{"formula": "SnF4", "sg": "C2/c", "xc": "r2SCAN", "m_e* [m0]": 0.52}
{"formula": "C10H6Te2", "sg": "P-1", "case": "-1.2% biaxial strain in the (001) plane", "xc": "r2SCAN+D4+SOC", "m_e* [m0]": 1.78}
{"formula": "Ru3Si4", "sg": "#12", "xc": "SevenNet-l3i5 (machine-learned potential)", "formation energy per atom [eV atom⁻¹]": -0.42}
{"formula": "R-Nb2O5", "xc": "HSE06", "shortest Nb nearest-neighbour distance [angstrom]": 1.761, "longest center-to-vertex distance in the Nb coordination polyhedron [angstrom]": 2.205}
{"formula": "Co3CuInSb", "sg": "#156", "xc": "N12", "electronic density of states near the Fermi level (within about 0.2 eV) [states/eV per atom]": 0.734, "spin polarisation near the Fermi level [%]": 20.06, "largest on-site spin moment [μ_B]": 0.379}
{"formula": "WNi3", "sg": "Pm-3n", "xc": "HSE06", "remark": "without LO-TO splitting", "highest optical phonon frequency at Γ [cm⁻¹]": 420}
{"formula": "CrTiCl5", "sg": "#71", "xc": "r2SCAN", "cell volume per atom [A^3/atom]": 24.9}
{"formula": "Cs4RbAuO2Se", "sg": "P4/mmm", "xc": "SevenNet-l3i5 (machine-learned potential)", "formation energy per atom [eV atom⁻¹]": -1.03}